Computed values

| Crystal | Case | Method | Remark | log10 of the upper limit to the rate constant in s⁻¹ at 300 °C in 100 Pa of N2 |
|---|---|---|---|---|
| gas-phase reaction Mo((CH3)3CN)2Cl2 → Mo((CH3)3CN)2Cl + Cl | - | a collision-limit estimate on ωB97M(2)//PBE0-D3(BJ) with Lindemann falloff | not checked against measurements | -20.1 |
| gas-phase reaction Ir(acac)(cod) → Ir(cod) + acac | acac: acetylacetonate, cod: 1,5-cyclooctadiene | a collision-limit estimate on CCSD(T)//PBE0-D3(BJ) with Lindemann falloff | not checked against measurements | -23.4 |
| gas-phase reaction Ru3(CO)12 → Ru3(CO)11 + CO | - | a collision-limit estimate on PBE0-D3(BJ) with Lindemann falloff | not checked against measurements | 3.7 |
| gas-phase reaction Co(iPr-dad)2 → Co(iPr-dad) + iPr-dad | iPr-dad: 1,4-diisopropyl-1,4-diazabutadiene | a collision-limit estimate on r2SCAN-D4//PBE0-D3(BJ) with Lindemann falloff | not checked against measurements; a ground state's spin is unsure | -8.6 |